transition-state theory on r2SCAN+rVV10 gives the etch step *MoOF + *F → MoOF2(g) (the Mo is an adatom, and takes F from the terrace) on Mo(110) + 3.6 F nm⁻² (terrace) (surface area of 1.12 nm² per cell) (remark: not checked against measurements; a higher saddle may lie on the way; a lower path may exist; the products lie above the transition state) a log10(k [s⁻¹]) of the activated step at 25 °C of -1.6, a log10(k [s⁻¹]) of the activated step at 250 °C of 4.5 and a log10(k [s⁻¹]) of the activated step at 600 °C of 7.8.